Computed values

Within PBEsol on HSE06 geometries, La_Hf–Nb_Hf in monoclinic hafnia (charge +1, spin 1/2, about C1 symmetry, nucleus: Hf with 7 O at 2.00 to 2.42 Å, 2.2 Å from the atom with the most spin) (remark: the isotropic part lacks core polarization) is found to have an isotropic ¹⁷⁷Hf hyperfine coupling a of -16.2 MHz and an axial ¹⁷⁷Hf hyperfine coupling b (A∥ = a + 2b) of -0.94 MHz.